* SnTi3O8 (space group Immm), Ti vacancy, 2a site (0, 0, 0), most favorable growth conditions for the defect: r2SCAN with HSE06 band edges (remark: further charges may be stable; By its imaginary polar vibration the perfect crystal would distort at 0 K, and these numbers are for the undistorted form) E_form at the VBM (q = +2) 5.54 eV, E_form at the VBM (q = +1) 5.37 eV, E_form at the VBM (q = 0) 6.50 eV, E_form at the VBM (q = -1) 7.42 eV, E_form at the VBM (q = -2) 8.86 eV, E_form at the VBM (q = -4) 10.45 eV
* zinc-blende InP (space group F-43m), Cd on In's site next to P on In's site: r²SCAN binding energy (isolated defects minus complex) for Cd_{In}¹⁻ + P_{In}²⁺ -> (Cd_{In}-P_{In})¹⁺ 0.61 eV, binding energy (isolated defects minus complex) for Cd_{In}¹⁻ + P_{In}¹⁺ -> (Cd_{In}-P_{In})⁰ 0.38 eV, binding energy (isolated defects minus complex) for Cd_{In}¹⁻ + P_{In}⁰ -> (Cd_{In}-P_{In})¹⁻ 0.16 eV
* potassium hexanitroruthenate(II) (space group R-3), (0001) face, K-terminated, with 3 O beneath: r²SCAN outward shift δz of outer K atoms with respect to mid-slab -0.20 Å
* 24R-SiC (space group R3m), interstitial C: HSE charge-state transition level (1+/2+) referenced to the VBM 0.89 eV, charge-state transition level (1+/2+) under the CBM 1.72 eV
* Mn2ZnSe4 (space group Fd-3m), (111) face, terminated by half a plane of Mn, with Zn beneath: r²SCAN γ_surf 0.5 J m⁻²
* Sr3Se2S (space group P-3m1), (10-12) face, Sr3Se2S-terminated, with Sr3Se2S beneath, from the bulk band edges: HSE valence band maximum below the vacuum level 5.0 eV
* Pr2Ni2Cd (space group P4/mbm), (100) surface, ending in Pr over Ni: r²SCAN outward shift δz of outer Pr atoms with respect to mid-slab -0.04 Å
* Al4B6O15 (space group R3), Be on B's site, site 9b at 0.18 0.04 0.31: r2SCAN with HSE06 band edges (remark: further charges may be stable) charge-state transition level (1-/0) referenced to the VBM 2.47 eV, charge-state transition level (1-/0) under the CBM 5.29 eV